According to r²SCAN, defect complex V_O + 2 H near the heterointerface of an amorphous Al2O3 film on amorphous In3GaZn2O8 (distance from interface 1 into the amorphous In3GaZn2O8: 2.6 Å) (remark: one site in one model; the defect moves or rebonds away from this site; a lower structure may be missing; the passivant doesn't stay bonded at the defect; an unsure charge correction; not checked against measurements) has an interstitial-H binding energy (positive if bound) relative to 2 separate H_i 5.3 Å into amorphous In3GaZn2O8, Fermi energy at the a-In3GaZn2O8 VBM of -2.13 eV and an E_bind (>0 if bound) with respect to 2 separate H_i at 5.3 Å inside a-In3GaZn2O8, EF at the a-In3GaZn2O8 mid-gap of -2.13 eV.